Calculated properties

1. SrCuScSe3 (Cmcm): HSEsol formation energy -1.71 eV per atom
2. glaserite-type Rb$_3$Lu(PO$_4$)$_2$: r2SCAN formation energy -2.78 eV per atom
3. NaCaTiOsO$_6$ (#4): r²SCAN+U formation energy -2.50 eV per atom
4. RbCrO$_2$ (#122): r2SCAN formation energy -1.91 eV per atom
5. NaGeH3 (R3m): r2SCAN formation energy -0.06 eV per atom
6. Cu2IO6 (P42/mnm): r2SCAN formation energy -0.44 eV per atom
7. TlCuRe$_2$O$_8$ (#164): r²SCAN+rVV10 formation energy -1.51 eV per atom
8. pyrite-type PtP$_2$ (#205): HSEsol formation energy -0.90 eV per atom
9. Gd$_2$PdO$_4$ (#139): r2SCAN formation energy -2.77 eV per atom
10. RbPbSb (#186): r²SCAN+rVV10 formation energy -0.41 eV per atom
11. TlLaOSe (#11): r2SCAN formation energy -2.26 eV per atom
12. CrSO4 (C2/c): r²SCAN+U formation energy -1.72 eV per atom